With optPBE-vdW, we obtain for Sn replacing Mg (site 2 of 3) in BaCa2Mg9 [C2/m] (1 out of 27) (remark: doubtful: it includes the strain energy of another functional's geometry) a substitution energy E_sub of -0.8 eV.
Calculations on vanadium replacing Al in B8 AlAs (1 out of 36) with MACE-MPA-0 (machine-learned potential) yield a substitution energy E_sub of -0.1 eV.
Calculations on S substituting for Te in Sc5SbTe4 [I4/m] (1 in 12) with GGA-PBEsol yield a substitution energy E_sub of -1.8 eV.
With r²SCAN, we obtain for Pd replacing Cu (site 2 of 3) in Co2NiCu3Al6 [Cm] (1 out of 9) (remark: doubtful) a substitution energy E_sub of -1.1 eV.
With r²SCAN, we obtain for P replacing Te (site 4 of 8) in ordered Hg0.875Zn0.125Te [Pm] (1 out of 16) a substitution energy E_sub of 1.1 eV.
Calculations on Cd replacing Ga in In3Ga2AlSb6 [P-4m2] (1 out of 4) with LDA (remark: doubtful: it includes the strain energy of another functional's geometry) yield a substitution energy E_sub of 0.6 eV.
With r²SCAN+D3(BJ)-ATM+SOC, we obtain for Sn replacing Ge in Mg2Ge2PAs3 [C2] (1 out of 8) (remark: doubtful: it includes the strain energy of another functional's geometry) a substitution energy E_sub of -0.1 eV.
With HSE06, we obtain for Al replacing Pb (site 3 of 3) in Pb3Cd4S5Se2 [P1] (1 out of 6) (remark: doubtful: it includes the strain energy of another functional's geometry) a substitution energy E_sub of 0.0 eV.